Task: estimate the LDA result for Sr4Au4BiSb3 [P-43m].
Answer: formation enthalpy -0.79 eV/atom